Simulation summary

Compound	Space group	Theory	Remark	Energy of mixing from Fe4CoPd2Ni and Mn4CoPd2Ni in the I4/mmm structure [meV/atom]
MnFe3CoPd2Ni	C2/m	r2SCAN	doubtful: it includes the strain energy of another functional's geometry	54.21
Mn2Fe2CoPd2Ni	Fmmm, no. 69	r2SCAN	doubtful: it includes the strain energy of another functional's geometry	77.72